Mo3Se3S2Te [Cm, No. 8] by GFN1-xTB (tight binding) (remark: doubtful: it relaxed to a cell whose proportions differ from the given one's by over 8%; without LO-TO splitting) => highest zone-center phonon frequency 348 cm⁻¹
W2Nb2S7Te [P3m1, No. 156] by GFN1-xTB (tight binding) (remark: without LO-TO splitting) => highest zone-center phonon frequency 453 cm⁻¹
CsNaTlPO4 [I-4] by MACE-MPA-0 (machine-learned potential) (remark: without LO-TO splitting) => highest zone-center phonon frequency 922 cm⁻¹
Zn3STe2 [P1] by PET-OMat-S (machine-learned potential) (remark: without LO-TO splitting) => highest zone-center phonon frequency 280 cm⁻¹
Fe2PtAl3 [P4/mmm] by PBEsol (remark: without LO-TO splitting) => highest zone-center phonon frequency 377 cm⁻¹
Li2CdSiSe2Te2 [Fmm2] by SG4 (remark: without LO-TO splitting) => highest zone-center phonon frequency 408 cm⁻¹
WTi2P2 [P4/mbm, No. 127] by r2SCAN (remark: without LO-TO splitting) => highest zone-center phonon frequency 407 cm⁻¹
Al4Ga4P5As3 [Pmm2, No. 25] by PBEsol (remark: without LO-TO splitting) => highest zone-center phonon frequency 443 cm⁻¹
Ag2B [P63/mmc] by MACE-MPA-0 (machine-learned potential) (remark: without LO-TO splitting) => highest zone-center phonon frequency 381 cm⁻¹
C44H34N2Se6 [P-1, No. 2] by rVV10 (remark: without LO-TO splitting) => highest zone-center phonon frequency 3164 cm⁻¹
SnSiO4 [F-43m] by rigid-ion Morse (force field) (remark: without LO-TO splitting) => highest zone-center phonon frequency 1030 cm⁻¹
KNaNb2Se6 [Cmm2] by MACE-MPA-0 (machine-learned potential) (remark: without LO-TO splitting) => highest zone-center phonon frequency 285 cm⁻¹